Calculated properties

HfZrCS in P-6m2 by r2SCAN+SOC => density of states within about 0.4 eV of the Fermi energy 0.209 states/eV per atom
Fr2SnI4 in I4/mmm by HSE12s => average electron effective mass 0.18 m0
Pd₃AuZn in C2/c by SevenNet-0 (machine-learned potential) => GH 18.93 GPa, Hill Young's modulus EH 54.60 GPa, ν (Hill average) 0.442, speed of sound (longitudinal, polycrystalline) 3.842 km/s, speed of sound (shear waves, polycrystal) 1.239 km/s, θD from the mean sound velocity 167.8 K
SrO₃ in Aea2, (0 1 0) face, 12.9 Å thick layer by DFT-LDA => CBM depth below vacuum 2.19 eV
ZrAu₂Al₂ in P4/nmm by GGA-PBEsol => formation energy from the elements -0.53 eV/atom
Ag2Cu4AsPS8 in Pm by GGA-PBEsol => average volume per atom 18.4 Å³ per atom
InGaAlAs₃ in C2, Bi replacing As (Bi_As) (next to 1 Al, 1 Ga and 2 In), site fraction 1/18 by optB88-vdW (remark: doubtful: it includes the strain energy of another functional's geometry) => substitution energy E_sub 1.17 eV
Ga₂Al₂N₃P in R3m, neutral N vacancy (V_N) (site 3 of 3), 32-atom supercell, elemental reference states by HSE (remark: doubtful: it includes the strain energy of another functional's geometry) => formation energy 4.21 eV
MnAuCu₆ in P-6m2, neutral Mn antisite on the Cu site (Mn_Cu) (site 1 of 2), supercell size: 24 atoms by BEEF-vdW (remark: not the ground state) => density of states within about 0.4 eV of the Fermi energy 0.468 states/eV per atom, spin polarisation of the electronic states near the Fermi level -32.12 %, net μ_spin per cell 15.41 μ_B, maximum spin magnetic moment on a single atom 3.704 μ_B
K₂NaGaAs₂, slab model of the (010) surface, about 7 Å thick, with cesium in place of the outermost potassium by TASK => VBM depth below vacuum 0.89 eV
IrGaGe2 in Cmcm, (110) surface, 10.7 Å film by HSE => work function φ 4.47 eV
Y₄Ga₂O in I4/mmm by BEEF-vdW => density of states within about 0.2 eV of the Fermi energy 0.516 states/eV per atom
Ti4SnC2Se in P-6m2, Mo substituting for Ti (site 1 of 2), 1 in 16 by r2SCAN+D3(BJ)-ATM+SOC => density of states within about 0.4 eV of the Fermi energy 0.432 states/eV per atom
GeP, O substituting for P in a sheet, 1 in 18 by GGA-PBEsol (remark: doubtful) => net μ_spin per cell 0.499 μ_B, maximum spin magnetic moment on a single atom 0.020 μ_B
Pd₅AgSn₃ in P6₃/mcm, (11-20) face, 7.9 Å thick layer by GGA-PBEsol => work function φ 4.57 eV
Ta7VCr2Mn2 in I4mm by r²SCAN => average volume per atom 15.3 Å³ per atom